Simulation summary

KBrF₂ [C2/m]; AFQMC; E_coh per atom: 2.815 eV/atom